DFT results

Formula & Space group & System & Method & Result \\
\hline
HfW$_{2}$ & P6$_{3}$/mmc, #194 & - & DFT-r2SCAN & DOS near E$_{F}$ (about ±0.4 eV) 0.470 states/eV per atom; VRH shear modulus G 96.54 GPa; aggregate Young's modulus Y (VRH) 254.1 GPa; stiffness matrix element C11 379.2 GPa; stiffness matrix element C12 159.5 GPa; stiffness matrix element C13 157.7 GPa \\
Fe3CoNi8 & Cmmm & +1% biaxial strain in the (001) plane & mBEEF & DOS near E$_{F}$ (about ±0.4 eV) 0.532 states/eV per atom; DOS spin polarization near E$_{F}$ -47.67 %; maximum site-projected spin moment 3.113 μB \\
Ti2CoRuGe2 & Pmc21 & - & mBEEF & DOS near E$_{F}$ (about ±0.4 eV) 0.650 states/eV per atom \\
Hf$_{2}$MoSnTe$_{6}$S$_{2}$ & P2/m, #10 & - & DFT (LDA) & DOS near E$_{F}$ (about ±0.4 eV) 0.535 states/eV per atom; DOS spin polarization near E$_{F}$ 15.72 %; maximum site-projected spin moment 1.070 μB \\